First-principles data

DSH predicts that rubidium niobate (R3m) has a theoretical lowest direct bandgap of 5.914 eV.
r²SCAN predicts that PbMg2ZnSe4 (Pm) (on the lattice of PbCd2ZnSe4) has a frequency of the lowest Γ-point optical mode (negative values denote imaginary frequencies) of 32.07 cm-1.
HSE06 predicts that YPd2Al (P63/mmc) (strained +2.25% in shear between [11-20] and [1-100]) (remark: without LO-TO splitting) has a highest Γ-point phonon frequency of 289 cm-1.
PBEsol predicts that ordered In0.8Al0.2P0.6Sb0.4 (Imm2) has a frequency of the lowest Γ-point optical mode (negative values denote imaginary frequencies) of 30.94 cm-1.